DFT results

Q: What does r²SCAN give for Cr segregated to the coincidence interface between Cu(111) and Ru(0001) (lowest-energy site, 1 solute atom per 0.72 nm², 13:12 coincidence of surface unit cells, 16.1° in-plane rotation, Ru strained by -2.7% and -2.7%) (remark: an idealized interface, with no sites tried inside the Ru)?
A: The shortest Cr-Cu distance from the solute is 2.46 Å, the shortest Cr-Ru distance from the solute is 2.50 Å, the Bader charge of the Cr solute is 0.78 e, the Hirshfeld magnetic moment of the Cr solute is 3.10 μB and the Voronoi volume of the Cr solute is 12.6 Å³.